Computed values

amorphous oxide of In and Ga in the atomic ratio 1:2, O atom (of a hydroxyl; neighbours Ga at 1.96 Å (which has 5 O), In at 2.17 Å (6 O), In at 2.64 Å (7 O); H at 1.000 Å; 1.0 Å from the defect) at an O vacancy holding two H (charge +2; as one H on metal and a hydroxyl; the missing O was bonded to 1 In and 2 Ga; nearest metals Ga at 1.9 Å, In at 2.2 Å, Ga at 2.5 Å, Ga at 2.8 Å and Ga at 3.6 Å) by r²SCAN ΔSCF (remark: a learned potential made the glass; without the cell's charged background, about 0.2 eV higher per unit of positive charge) → O 1s core-level shift (CLS) from the mean O binding energy in the pristine film 0.88 eV